crystal  case  theory  remark  O–C distance of the newly created bond at the product geometry [Å]
amorphous SiO2 with 4.1 OH per nm²  etch step (*O)SiF3 + CH2F2(g) → *OCH2F + SiF4(g) (CH2F2 breaking the last Si-O back bond; once the site has reacted with 2 HF), at the Si that starts bonded to F at 1.56, F at 1.57, F at 1.57 and O at 1.60 Å, whose 1.60 Å bond breaks, 1.45 nm² cell  r²SCAN+rVV10  one patch of a glass that a learned potential made; one site of one small amorphous model; the surface is metastable, as it has a lower form  1.39